DFT results

Calculations on a (100)-oriented LaScSi surface [I4/mmm] (8.7 Å thick layer) with SevenNet-0 (machine-learned potential) yield an E_surf of 1.0 J m-2. With PBE+D3(BJ), we obtain for neutral antisite molybdenum on the tungsten sublattice in WMoSe4 [P-6m2] (24-atom supercell at +3% (0001) epitaxial strain) a mean radial shift ⟨Δr⟩ of the defect's first neighbours (negative if inward) of -0.001 Å and a maximum displacement of a host atom from its unrelaxed position of 0.007 Å.